Calculated properties

amorphous multicomponent oxide with In, Ga and Zn cations in a mole ratio of 2:1:1, O atom (bonded to 4 In at 2.15 to 2.27 Å), defect-free, quenched sample 3 by DFT (r2SCAN) (remark: such values missed their lab check; a learned potential made the glass; the sign means little, as η is near 1) -> NQCC C_Q for ¹⁷O 1.74 MHz, asymmetry parameter η of the electric field gradient tensor 0.96
amorphous indium-zinc oxide (1:1 In:Zn), O atom (neighbours In at 2.03 Å (which has 5 O), In at 2.07 Å (6 O), In at 2.14 Å (6 O); 3.11 Å from the defect) at an O vacancy holding one H (charge +1; as H on metal; the missing O was bonded to 3 In and 1 Zn; nearest metals In at 2.0 Å, In at 2.3 Å, In at 2.5 Å, Zn at 2.6 Å and Zn at 2.6 Å) by LAK on r2SCAN geometries (remark: such values missed their lab check; a learned potential made the glass) -> NQCC C_Q for ¹⁷O 4.88 MHz, asymmetry parameter η of the electric field gradient tensor 0.59
a-InGaZnO4 (cooling rate 3 K/ps), O atom (bonded to 1 Ga and 2 Zn; 2.74 Å from the defect) at an O vacancy holding one H (charge +1; as H on metal; the missing O was bonded to 2 Ga and 1 Zn; nearest metals Ga at 1.8 Å, Ga at 2.0 Å, Zn at 2.7 Å, Zn at 2.9 Å and Zn at 3.2 Å) by DFT (r2SCAN) (remark: such values missed their lab check; a learned potential made the glass) -> NQCC C_Q for ¹⁷O 5.38 MHz, asymmetry parameter η of the electric field gradient tensor 0.51
amorphous In-Ga-Zn oxide (In:Ga:Zn = 1:1:2), O atom (bonded to 2 In, 1 Ga and 1 Zn; 3.96 Å from the defect) at interstitial H (charge +1; as a hydroxyl; nearest metals Zn at 2.3 Å, Zn at 2.5 Å, Ga at 2.5 Å, In at 2.9 Å and Ga at 3.0 Å) by DFT (r2SCAN) (remark: such values missed their lab check; a learned potential made the glass) -> NQCC C_Q for ¹⁷O 4.21 MHz, asymmetry parameter η of the electric field gradient tensor 0.30
amorphous multicomponent oxide with In, Ga and Zn cations in a mole ratio of 1:1:4, O atom (bonded to 1 In and 2 Zn at 1.84 to 2.05 Å), defect-free, quenched sample 3 by LAK on r2SCAN geometries (remark: such values missed their lab check; a learned potential made the glass; the sign means little, as η is near 1) -> NQCC C_Q for ¹⁷O -3.16 MHz
amorphous multicomponent oxide with In, Ga and Zn cations in a mole ratio of 2:1:2, O atom (bonded to 1 Ga and 2 Zn; to 1 In and 2 Zn without the defect; 2.68 Å from the defect) at interstitial H (charge -1; as a hydroxyl; nearest metals Ga at 2.5 Å, Ga at 2.6 Å, Zn at 2.7 Å, Zn at 2.7 Å and Zn at 3.0 Å) by LAK on r2SCAN geometries (remark: such values missed their lab check; a learned potential made the glass; it may ionize in a larger cell; metals trap two of the electrons, and in HSE06 such forms are almost never as stable as charge +1; includes a lasting rearrangement of the glass) -> NQCC C_Q for ¹⁷O 4.26 MHz
amorphous In-Ga-Zn oxide (In:Ga:Zn = 3:1:2), O atom (bonded to 1 In and 2 Zn at 1.91 to 2.07 Å), defect-free, quenched sample 5 by LAK on r2SCAN geometries (remark: such values missed their lab check; a learned potential made the glass) -> NQCC C_Q for ¹⁷O 3.97 MHz
amorphous In-Ga-Zn oxide (In:Ga:Zn = 3:1:1), O atom (bonded to 3 In and 1 Ga at 1.93 to 2.35 Å) (the lower in coupling of 2 such), defect-free, quenched sample 2 by LAK on r2SCAN geometries (remark: such values missed their lab check; a learned potential made the glass) -> NQCC C_Q for ¹⁷O -3.08 MHz
amorphous multicomponent oxide with In, Ga and Zn cations in a mole ratio of 4:1:1, O atom (bonded to 3 In and 1 Zn; 2.82 Å from the defect) at an O vacancy (charge 0; the missing O was bonded to 2 In, 1 Ga and 1 Zn; nearest metals Ga at 1.3 Å, In at 2.0 Å, In at 2.4 Å, Zn at 2.5 Å and In at 3.5 Å) by LAK on r2SCAN geometries (remark: such values missed their lab check; a learned potential made the glass) -> NQCC C_Q for ¹⁷O -3.83 MHz
amorphous In-Ga-Zn oxide (In:Ga:Zn = 2:2:1), O atom (bonded to 2 Ga and 1 Zn; 2.63 Å from the defect) at interstitial H (charge +1; as a hydroxyl; nearest metals Ga at 2.3 Å, Ga at 2.4 Å, Ga at 2.6 Å, Zn at 2.7 Å and In at 2.7 Å) by HSE06 on r2SCAN geometries (remark: such values missed their lab check; a learned potential made the glass) -> NQCC C_Q for ¹⁷O 5.08 MHz
amorphous In-Ga oxide (In:Ga = 1:1), O atom (neighbours Ga at 1.97 Å (which has 5 O), In at 2.13 Å (6 O), In at 2.19 Å (6 O); 2.42 Å from the defect) at interstitial H (charge -1; as H on metal; nearest metals Ga at 1.6 Å, Ga at 2.0 Å, Ga at 2.8 Å, In at 3.2 Å and In at 3.2 Å) by LAK on r2SCAN geometries (remark: such values missed their lab check; a learned potential made the glass; usually not the lowest form at this charge) -> NQCC C_Q for ¹⁷O 3.37 MHz, asymmetry parameter η of the electric field gradient tensor 0.29
amorphous In-Ga oxide (In:Ga = 3:1), O atom (bonded to 2 In and 1 Ga at 1.84 to 2.17 Å), defect-free, quenched sample 1 by DFT (r2SCAN) (remark: such values missed their lab check; a learned potential made the glass) -> NQCC C_Q for ¹⁷O 5.01 MHz, asymmetry parameter η of the electric field gradient tensor 0.54